{"formula": "α-gallium nitride", "case": "interstitial tungsten atom (Wᵢ), spin state with total moment 0 μB for defect charge +4 and 1 μB for defect charge +3, metastable form of the defect at charge +4", "xc": "r²SCAN", "remark": "from an extrapolated curve; such barriers missed their lab check, and real ones can be far lower", "ΔE_b for electron capture, q = +4 (classical, from potential energy curves along the configuration coordinate) [eV]": 1.04}
{"formula": "HfO2", "sg": "Pca21", "case": "Ta on Hf's site, net spin 1 μB at charge 0 and 2 μB at charge -1", "xc": "HSE06", "remark": "from an extrapolated curve; such barriers missed their lab check, and real ones can be far lower", "ΔE_b for electron capture, q = 0 (classical, from potential energy curves along the configuration coordinate) [eV]": 0.01}